First-principles data

| crystal | system | method | remark | Fermi contact term of the ¹⁸¹Ta hyperfine coupling [MHz] |
|---|---|---|---|---|
| diamond cubic Si | Ta at an interstitial site, charge 0, spin 1/2, about C3v symmetry, nucleus: Ta with 10 Si at 2.45 to 2.81 Å, part of the defect and with the most spin | DD-PBE0 on HSE06 geometries | transition-metal guests' couplings missed their lab check; sensitive to the k-mesh; much of the isotropic part may be the PAW potential's error; the PAW potential made test molecules' isotropic parts too large; rough, as it's sensitive to the k-mesh; the orbital term is left out, and may be large; the isotropic part lacks core polarization | -75.8 |
| β-Si<sub>3</sub>N<sub>4</sub> | Ta at an interstitial site, charge +2, spin 3/2, about S6 symmetry, nucleus: Ta with 6 N at 2.37 Å, part of the defect and with the most spin | DD-PBE0 on HSE06 geometries | transition-metal guests' couplings missed their lab check; much of the isotropic part may be the PAW potential's error; the PAW potential made test molecules' isotropic parts too large; the orbital term is left out, and may be large; the isotropic part lacks core polarization | 164 |
| monoclinic HfO<sub>2</sub> | Ta at an interstitial site, charge +2, spin 1/2, about C1 symmetry, nucleus: Ta with 7 O at 2.07 to 2.39 Å and 2 Hf at 2.54 to 2.76 Å, part of the defect and with the most spin | DD-PBE0 on HSE06 geometries | transition-metal guests' couplings missed their lab check; much of the isotropic part may be the PAW potential's error; the PAW potential made test molecules' isotropic parts too large; the orbital term is left out, and may be large; the isotropic part lacks core polarization | 153 |